Calculated properties

WS₂(0001) on a MoSe₂(0001) substrate | r2SCAN+rVV10 | work of interfacial separation: 0.356 J/m² | smallest cross-interface atomic separation: 3.67 Å | interface dipole Δ: 0.0383 eV
Bi₂Al₄O₉(010) on a CuGaSe₂(110) substrate | r2SCAN+rVV10 | work of interfacial separation: 0.378 J/m² | smallest cross-interface atomic separation: 1.93 Å | interface dipole Δ: -2.05 eV
SiS₂(010) on a NdOBr(001) substrate | r2SCAN+rVV10 | work of interfacial separation: 0.285 J/m² | smallest cross-interface atomic separation: 3.60 Å | interface dipole Δ: -0.357 eV
GaSb(111)A on a Mg₂Sn(111) substrate, coincidence cell 2 | r2SCAN+rVV10 | work of interfacial separation: 0.942 J/m² | smallest cross-interface atomic separation: 2.84 Å | interface dipole Δ: 0.701 eV